A Fe-for-Ge substitution (FeGe) (5-fold site) in Ru2Ge3 in P-4c2 (1 out of 24) was studied in DFT-r2SCAN, where its ΔE_sub equals 2.1 eV.
Within DFT-r2SCAN, ordered Hf0.2Ti0.8N in I4/mmm is found to have a V/N of 10 A^3/atom.
Within r²SCAN+rVV10, Ta2WMoP4 in P-6m2 is found to have a V/N of 15 A^3/atom.
Within HSE12, the (10-11) surface of Ca2PbBr6 in P-31m (9.0 Å film) is found to have an electron affinity of 2.9 eV.
Within r²SCAN+rVV10, a neutral Ni-on-Al antisite in Hf4NiAl in P4/mcc (24-atom cell) is found to have a density of states N(E) averaged over approximately E_F ± 0.4 eV of 1.174 states/eV per atom.
Within DFT-PBEsol, CaRh2Al2 in P4/nmm is found to have a density of states N(E) averaged over approximately E_F ± 0.4 eV of 0.382 states/eV per atom.
Within MS-PBEl, a (100)-oriented surface of FrNaH2 in P4/nmm (d_slab = 18.0 Å) is found to have a computed minimum direct energy gap of 2.992 eV.
Within DFT-r2SCAN, Ir2RhNiAl4 in P4mm is found to have a density of states N(E) averaged over approximately E_F ± 0.4 eV of 0.310 states/eV per atom.